formula & space group & case & theory & remark & result \\
\hline
hexagonal WC (tungsten carbide) & P-6m2 & Rh diffusion by exchange with a vacancy, substituting for C, as a complex with a vacant C site & PBEsol on r2SCAN geometries & the same calculation in r2SCAN missed its lab check; an upper bound & E$_{a}$ for diffusion at constant c$_{v}$ 2.51 eV \\
reaction Ru(cymene)(chd)* + O* → Ru(cyclo[C(C(CH3)2)CHCHC(CH3)CHCH])(chd)* + OH* on Ru(0001) precovered with 7.5 O per nm² & - & 1.59 nm² cell, chd: 1,3-cyclohexadiene, cymene: p-cymene & rev-vdW-DF2 & this method missed its lab check on clean surfaces' barriers; includes a transfer of charge that depends on the cell, and is probably overstated & ΔE‡ from the separately adsorbed reactants 0.85 eV \\
α-Al2O3 & R-3c & Y on Al's site next to interstitial H, charge +1 & r²SCAN & - & Bader charge of one O atom 1.0 Å from the defect center -1.55 e; Bader charge of one O atom 1.9 Å from the defect center -1.62 e; 2-atom average of the Al net atomic charge (Bader) at 2.1 Å from the defect center 2.50 e; Bader charge of one O atom 2.3 Å from the defect center -1.60 e; Bader charge of one O atom 2.4 Å from the defect center -1.63 e; Bader charge of one O atom 2.6 Å from the defect center -1.67 e \\
Si(100)-(2×1), with one Cl on each dimer atom & - & etch step (*Si)2SiCl2 + Br(g) → (*Si)SiBrCl2 + *Si• (Br• breaking the Si-Si back bond; once the site has reacted with 1 Cl2), 1.18 nm² cell & rev-vdW-DF2//r2SCAN+rVV10 & not checked against measurements; includes the strain of a crowded layer; without the halogen atom's spin-orbit coupling & reactant adsorption energy before reaction (negative means binding) -0.36 eV \\
CaO & Fm-3m & in tension along [100], other stresses relaxed & r²SCAN & - & transverse strain perpendicular to the loading direction and to [010] at 1% tensile strain -0.2 %; transverse strain perpendicular to the loading direction and to [010] at 2.5% tensile strain -0.5 %; transverse strain perpendicular to the loading direction and to [010] at 5% tensile strain -0.9 %; transverse strain perpendicular to the loading direction and to [010] at 7.5% tensile strain -1.3 % \\
monoclinic ZrO$_{2}$, space group P21/c, with Sc on 6.25% and W on 3.12% of cation sites & - & zero pressure, one Zr$_{29}$Sc$_{2}$WO$_{64}$ SQS & r2SCAN+rVV10 & - & average low-frequency dielectric constant at constant strain 20.2; lowest principal static κ at fixed strain 16.3; intermediate principal clamped static permittivity ε^S 21.2; largest eigenvalue of the static dielectric tensor at fixed strain 23.1 \\
monoclinic ZrO2 & P21/c & As on O's site, on the 4e site with 3 Zr + 1 O neighbours at a mean 2.21 Å & DD-RSH-CAM & this method missed its lab check & most positive stable charge state 7 e \\
CH$_{3}$C(CH$_{3}$)NH adsorbate on NiAl(100), Al-terminated & - & - & r2SCAN+rVV10//rev-vdW-DF2 & the same calculation in rev-vdW-DF2 missed its lab check on binding energies & harmonic Gibbs free energy of adsorption at 10 Pa and 200 °C -1.27 eV; harmonic Gibbs free energy of adsorption at 10 Pa and 300 °C -0.97 eV; harmonic Gibbs free energy of adsorption at 10 Pa and 400 °C -0.68 eV \\
near-interfacial Cu_i defect in an a-Al$_{2}$O$_{3}$/a-InGaZn$_{4}$O$_{7}$ stack & - & site in a-Al$_{2}$O$_{3}$ at 1.8 Å from interface no. 1, coordinated by 4 O in the +3 state and by 4 O in the +1 state & HSE06 & one site in one model & net spin moment, q = +2 1 Bohr magnetons; length of the shortest bond formed by the Cu atom, with O, charge state +2 1.854 angstrom; IAO charge on the copper atom (q = +2) 1.26 e; largest atomic Hirshfeld spin population, on Cu, charge state +2 0.67 Bohr magnetons \\
V_O in amorphous Sn-Zn-O (Sn:Zn = 2:1 at. ratio) & - & - & r²SCAN & a learned potential made the glass; probably too shallow; leaves out levels buried in the valence band; some of its traps are shallow in r2SCAN, and may ionise in a larger cell & site-to-site standard deviation of the filled Kohn-Sham defect level, q = 0 0.35 eV \\
RuAl(110) with 6.0 Cl per nm² on its terrace & - & etch step *RuCl3 + *Cl → RuCl4(g) (the Ru is an adatom, and takes Cl from the terrace), 1.00 nm² cell & transition-state theory on rev-vdW-DF2//r2SCAN+rVV10 & not checked against measurements; its electronic state is in doubt; r2SCAN+rVV10's magnetism here may be an artefact; the products lie above the transition state; the saddle may be that of another motion & log10(k/s⁻¹) for barrier crossing at 25 °C 9.3; log10(k/s⁻¹) for barrier crossing at 250 °C 10.6; log10(k/s⁻¹) for barrier crossing at 600 °C 11.3 \\
cubic OsAl & Pm-3m & Mo dopant on an Al site, chemical potentials bounded by the elemental phases or spontaneous vacancy formation, competing compounds not considered & RPBE on r2SCAN geometries & not checked against measurements & dissolution energy of Mo from bulk Mo (Os-rich) -0.28 eV; dissolution energy of Mo from bulk Mo (Al-rich) 0.45 eV \\
pristine Ir(111) & - & band of the antisymmetric C-H stretch of CH3 bonded to Ir (2 modes per cell) at the reacting site before the step Me* → CH2* + H* (earlier: Me is adsorbed alone), cell area 1.0 nm² & r2SCAN+rVV10 & not checked against measurements & IR intensity per cell with the field normal to the surface 0.0 km/mol \\
trigonal Nb$_{2}$N (diniobium nitride) & P-31m & Cr impurity, chemical potentials bounded by the elemental phases or spontaneous vacancy formation, competing compounds not considered & optB86b-vdW on r2SCAN geometries & the same calculation in r2SCAN missed its lab check & equilibrium activation energy for diffusion by the Nb vacancy mechanism, relative to its most stable site (Nb-rich limit) 5.76 eV; N-rich equilibrium activation enthalpy of diffusion via V_Nb, with its most stable site as the zero of energy 4.19 eV \\
nitrided SiO$_{2}$/4H-SiC(11-20) & - & Si atom (bonded to 1 N at 1.78 Å and 3 C at 1.86 to 1.91 Å; 4.7 Å from the defect's centre; 2.2 Å into the 4H-SiC from the interface) at interstitial H (charge -1; 6.8 Å into the 4H-SiC from the interface) in a stack & PBEsol ΔSCF on HSE06 geometries & atoms' shifts narrowly missed their lab check; one small model of the interface; the frozen core made Si's shifts 12% too large in test molecules & ΔBE (Si 2p, same atom, with defect minus without) -0.38 eV; ΔE$_{B}$^initial(Si 2p) vs. the same atom without the defect -0.38 eV; Si 2p ΔBE, final-state part (with defect minus without, same atom) 0.00 eV \\
amorphous In-Ga-Zn-O (In:Ga:Zn = 1:4:1) & - & O atom (bonded to 3 Ga; 2.79 Å from the defect) at an O vacancy (charge +2; the missing O was bonded to 2 Ga and 1 Zn; nearest metals Ga at 2.1 Å, Ga at 2.4 Å, Ga at 2.8 Å, Ga at 3.0 Å and Zn at 3.2 Å) & r²SCAN & such values missed their lab check; a learned potential made the glass & ¹⁷O C_Q 5.62 MHz; EFG asymmetry parameter η 0.55 \\
H-terminated InN(000-1) & - & reaction GaCl3(g) + H* → GaCl2* + HCl(g) (exchange with a surface group; the molecule's Cl atom bonds to the surface group's H atom, and the rest of the molecule stays on the surface) at a surface N atom, three-quarters of the surface atoms H-terminated, A = 1.30 nm² per cell & HSE06-D3(BJ)//r2SCAN+rVV10 & not checked against measurements & reactant adsorption energy (negative if bound) -3.79 eV; reaction energy from separated reactants to separated products -0.38 eV; E(adsorbed products) − E(separated reactants), before desorption -0.81 eV; desorption energy of the gaseous product 0.44 eV \\
a-InZnO (In:Zn = 1:3) & - & O atom (bonded to 2 In and 2 Zn; 3.50 Å from the defect) at an O vacancy (charge 0; the missing O was bonded to 3 In and 1 Zn; nearest metals In at 1.8 Å, In at 2.0 Å, Zn at 2.5 Å, In at 2.7 Å and In at 3.5 Å) & r²SCAN & not checked against measurements; a learned potential made the glass; it may ionize in a larger cell; with the core hole its sign may differ & initial-state ΔBE(O 1s) vs. the O mean in the defect-free film -0.31 eV; initial-state O 1s core-level binding energy shift relative to the same atom in the defect-free structure -0.16 eV \\
reaction 1/2 [Cu(iPr-amd)]2(g) + 1/4 O2(g) → Cu(s) + CH3CH(CH3)NC(CH3)NC(CH3)CH3(g) + 1/2 H2O(g) & - & iPr-amd: N,N'-diisopropylacetamidinate & r2SCAN+rVV10//rev-vdW-DF2 & this method missed its lab check, putting depositions too far uphill & ΔE$_{el}$ for the reaction -0.72 eV; reaction Gibbs energy at 200 °C with all gaseous species at partial pressures of 1 bar -1.54 eV; reaction Gibbs energy at 300 °C with all gaseous species at partial pressures of 1 bar -1.69 eV; reaction Gibbs energy at 400 °C with all gaseous species at partial pressures of 1 bar -1.85 eV \\
cubic BAs & F-43m & Si on B's site next to a vacancy of B, charge -2, atom: Si with 4 As at 2.26 to 2.30 Å, part of the defect & PBEsol ΔSCF on r2SCAN geometries & such values missed their lab check; one k-point can split like atoms by about 0.3 eV; the frozen core may make Si's shifts 10 to 20% too large & Si 2p core-level binding energy shift relative to substitutional Si on the B site in charge state +1 -1.35 eV \\
A-lanthanum oxide & - & Hf–Hf defect pair ($\mathrm{Hf_{La}}$–$\mathrm{Hf_{La}}$), charge +1, spin 1/2, about C1 symmetry, nucleus: Hf with 6 O at 2.10 to 2.15 Å, part of the defect, 3.96 Å from the atom with the most spin & HSE06 & this charge is never the stable one; the isotropic part lacks core polarization & A$_{iso}$(¹⁷⁷Hf) 17.8 MHz; dipolar ¹⁷⁷Hf hyperfine coupling constant T (A∥ = a$_{iso}$ + 2T) 0.51 MHz \\
amorphous In-Ga oxide (In:Ga = 2:1) & - & In atom (bonded to 6 O at 2.10 to 2.30 Å), defect-free, quenched sample 6 & r2SCAN with semicore states & such values missed their lab check, which had only other elements; a learned potential made the glass & ¹¹⁵In quadrupolar coupling constant C_Q 193 MHz \\
amorphous In-Zn oxide (In:Zn = 1:1) & - & O atom (bonded to 1 In and 2 Zn; 2.90 Å from the defect) at an O vacancy (charge +2; the missing O was bonded to 4 In; nearest metals In at 1.7 Å, In at 2.5 Å, In at 2.7 Å, In at 2.7 Å and Zn at 3.5 Å) & HSE06 on r2SCAN geometries & such values missed their lab check; a learned potential made the glass; the structure isn't a minimum in HSE06 & ¹⁷O C_Q 5.07 MHz \\
amorphous In$_{2}$O$_{3}$ (a-In$_{2}$O$_{3}$) & - & O atom (bonded to 4 In; 3.35 Å from the defect) at an O vacancy (charge 0; the missing O was bonded to 4 In; nearest metals In at 1.7 Å, In at 2.0 Å, In at 2.3 Å, In at 2.7 Å and In at 3.4 Å) & LAK on r2SCAN geometries & such values missed their lab check; a learned potential made the glass & ¹⁷O C_Q -0.85 MHz \\